compound, symmetry, case, method, result
hexagonal manganese selenide (MnSe), P6_3/mmc, spins up-up-down-down, DFT-PBEsol, nearest-neighbor distance averaged over all atoms 2.589 Å
hexagonal intermetallic VCo3, P6_3/mmc, "-3% biaxial strain in the (10-10) plane, other dimensions held", DFT-r2SCAN, nearest-neighbor distance averaged over all atoms 2.368 Å; shortest V–neighbor distance in the first coordination shell 2.367 Å; distance from vanadium to the furthest atom in its first coordination sphere 2.445 Å
tetragonal Ba2 Cu1 In1 O3 S1, P4/nmm, +1.5% shear strain between [110] and [001], DFT-r2SCAN, nearest-neighbor distance averaged over all atoms 2.325 Å; shortest O–neighbor distance in the first coordination shell 2.107 Å; distance from oxygen to the furthest atom in its first coordination sphere 2.123 Å
monoclinic lanthanum niobium oxide (La2Nb2O7), C2/m, on the lattice of La2Ti2O7, DFT-r2SCAN, nearest-neighbor distance averaged over all atoms 1.984 Å; average distance from the Nb site to its 4 nearest neighbors 1.901 Å
trigonal strontium lead telluride (SrPb2Te3), P-3m1, on the lattice of SrSn2Te3, DFT-HSE06, nearest-neighbor distance averaged over all atoms 3.238 Å; average distance from the Pb site to its 6 nearest neighbors 3.230 Å
trigonal tungsten tin sulfide (W2SnS6), P3m1, "-3% biaxial strain in the (0001) plane, other dimensions held", r2SCAN+D3(BJ), nearest-neighbor distance averaged over all atoms 2.435 Å; shortest Sn–neighbor distance in the first coordination shell 2.483 Å; distance from tin to the furthest atom in its first coordination sphere 2.484 Å
tetragonal intermetallic ScAu6Bi, P4/mmm, on the lattice of ScPd6Bi, DFT-r2SCAN, nearest-neighbor distance averaged over all atoms 2.794 Å; average distance from the Au site to its 12 nearest neighbors 2.858 Å
MgMn3SSe3, P3m1, on the lattice of MgZn3SSe3, DFT-PBEsol, nearest-neighbor distance averaged over all atoms 2.420 Å; average distance from the Mn site to its 4 nearest neighbors 2.431 Å
tetragonal intermetallic Al4Co5, I4/mmm, on the lattice of Fe4Co5, DFT-r2SCAN, nearest-neighbor distance averaged over all atoms 2.392 Å; average distance from the Al site to its 8 nearest neighbors 2.484 Å
YBi, Pm-3m, on the lattice of ScBi, DFT-r2SCAN, nearest-neighbor distance averaged over all atoms 3.217 Å; average distance from the Y site to its 8 nearest neighbors 3.217 Å
simple cubic Si, -, "+2.25% biaxial strain in the (001) plane, other dimensions held", DFT-PBEsol, nearest-neighbor distance averaged over all atoms 2.517 Å; shortest Si–neighbor distance in the first coordination shell 2.517 Å; distance from silicon to the furthest atom in its first coordination sphere 2.574 Å
orthorhombic manganese boride (MnB4), Immm, +1.5% shear strain between [001] and [100], DFT-r2SCAN, nearest-neighbor distance averaged over all atoms 1.773 Å; shortest B–neighbor distance in the first coordination shell 1.704 Å; distance from boron to the furthest atom in its first coordination sphere 2.196 Å